| formula | system | functional | piezoelectrically stiffened longitudinal sound velocity along the c axis [km s⁻¹] |
|---|---|---|---|
| indium-doped wurtzite AlN, 25% of cation sites, column-ordered along the c direction | stress-free, Al36In12N48 cell | r2SCAN+rVV10 | 8.97 |